Calculations on the Fe-Al-Sn compound FeAlSn [I4mm, #107] (+2.25% biaxial strain in the (001) plane) with SOGGA11 yield an electronic DOS in a window of about ±0.2 eV centered on the Fermi energy of 0.237 states/eV per atom, an average Fermi velocity of 5.035 10⁵ m/s, an electron spin polarization in an energy window around EF of 88.29 %, a largest on-site spin moment of 1.210 Bohr magnetons, a strain energy per atom of 3.995 meV per atom and a mean in-plane stress σ∥ (positive = tensile) of 1.920 GPa. With DFT (PBEsol), we obtain for the sodium aluminum silver chloride NaAlAg₂Cl₆ [R3, #146] (at 6 GPa) a c13 of 47.11 GPa, a c33 of 59.05 GPa, a c44 of 20.08 GPa, a Poisson's ratio (Hill) of 0.385, a polycrystalline longitudinal sound velocity of 4.394 km s⁻¹ and an aggregate shear-wave velocity VS of 1.899 km s⁻¹. Calculations on Y2Ga4ScAlN8 [Amm2] (-3% uniaxial strain along [001]) with hybrid DFT (HSE06) yield a unit cell dimension a of 6.904 Å, a lattice parameter b of 6.819 Å, a unit-cell parameter c of 8.825 Å, a ρ of 5.121 g/cc, a mean nearest-neighbour distance of 1.982 Å and a shortest Sc nearest-neighbour distance of 2.027 Å. With MACE-MPA-0 (machine-learned potential), we obtain for the strontium platinum cobalt silicide Sr₂PtCoSi₂ [P-4m2, #115] (+0.8% biaxial strain in the (001) plane) (remark: doubtful: it relaxed to a cell whose proportions differ from the given one's by over 8%) a strain energy per atom of 0.520 meV per atom and a mean in-plane stress σ∥ (positive = tensile) of 0.427 GPa. With DFT-LDA, we obtain for the Ir-Al compound IrAl₂ [Fm-3m, #225] (+1% uniaxial strain along [111]) a theoretical electronic band gap of 0.00 eV. With DFT-LDA, we obtain for CSe₂ [Cmce, #64] (at 1 GPa) a theoretical minimum vertical band gap of 1.227 eV. With r2SCAN+rVV10+SOC, we obtain for Sn₂Pb₂SeS₃ [Cmmm, #65] (+0.5% uniaxial strain along [001]) a volume per atom of 25.8 Å³ per atom. With r2SCAN+rVV10, we obtain for theophrastite (H₂NiO₂) a magnetic moment of 0.40 Bohr magnetons per atom.